ZrPSe (Immm)
functional: WC
DOS near E_F (about ±0.2 eV): 0.176 states/eV per atom

CaBi (P63/mmc, #194), +0.8% equibiaxial strain in (0001)
functional: PET-OMat-S (machine-learned potential)
volume per atom: 36.1 Å3/atom